DFT results

| Crystal | System | Theory | Remark | log10 of the uptake selectivity for Cu(111) over AlN (ratio of rates) at 150 °C | log10 of the uptake selectivity for Cu(111) over AlN (ratio of rates) at 250 °C |
|---|---|---|---|---|---|
| Cu(111) (bare) vs. AlN(0001) (top Al atoms: 75% NH$_2$, 25% NH$_3$) | initial uptake of (cyclopentadienyl)trimethoxohafnium with no inhibitor, gas-phase precursor at a pressure of 10 Pa | transition-state theory on rev-vdW-DF2//r2SCAN+rVV10 (no better than guessing on published processes) | this method missed its lab check on sticking probabilities; first steps on ideal surfaces, not a film's selectivity; this approach missed its lab check on selectivity; uptake on AlN may be too low | 11.0 | 9.2 |